First-principles data

In the lab, ScAlO3 (orthorhombic perovskite, Pnma) shows a bulk modulus of 218 GPa (298 K). Within MACE-MPA-0+D3(BJ) (machine-learned potential), scandium aluminate (ScAlO3) (space group R-3) is found to have a bulk modulus K of 203 GPa.

HfZr2N3 (space group P-3m1) was studied in DFT (PBE), where its formation energy equals -1.77 eV/atom.

TiIrSi2(010) (space group Pmc21) (d_slab = 13.9 Å) was studied in DFT (PBEsol), where its density of states N(E) averaged over approximately EF ± 0.2 eV equals 0.644 states/eV per atom.

TiTaO4 (space group Pmn21) was studied in DFT (PBE), where its density of states N(E) averaged over approximately EF ± 0.4 eV equals 0.434 states/eV per atom, its near-EF spin polarization equals 34.99 % and its largest atomic spin magnetic moment equals 0.434 μB.

cesium magnesium bromide (CsMgBr3) (space group P63/mmc) was studied in DFT (PBE), where its atomic volume equals 35.0 Å³ per atom.

AlInO3 (space group R3c) was studied in DFT (PBE) (remark: without LO-TO splitting), where its maximum zone-center phonon frequency (no LO-TO splitting) equals 656 1/cm.

Within DFT (PBEsol), Hf2TiSi3O12 (space group P2) (remark: doubtful: the cell and its end members may not have kept one structure) is found to have a formation energy referenced to the P2 phases of TiSiO4 and HfSiO4 of -11.72 meV per atom.

Hg2ZnTe3(010) (space group Imm2) (d_slab = 20.6 Å) was studied in Stillinger-Weber (force field), where its surface energy per unit area equals 0.44 J m⁻².

A Se_{Cl} center in ZrPCl (space group P3m1) ((0001)-oriented, in-plane biaxial strain of +2.4%, 1 of 9 sites doped) was studied in PBE+D3(BJ), where its a equals 3.744 Å, its c equals 5.788 Å, its average nearest-neighbor distance at the 3-coordinate dopant site equals 2.729 Å and its ΔV/V (per-atom volumes) equals -1.351 %.

Within DFT (PBE), NbWCN (space group Pmm2) is found to have a density of states N(E) averaged over approximately EF ± 0.4 eV of 0.126 states/eV per atom.

Within r2SCAN meta-GGA, the (0001) surface of Mo3InSe3 (space group P63/m) (11.1 Å film) is found to have a workfunction of 4.53 eV.

HfTaNb4N6 (space group Pm) was studied in r2SCAN meta-GGA, where its a equals 2.994 Å, its cell length b equals 5.563 Å and its c equals 7.917 Å.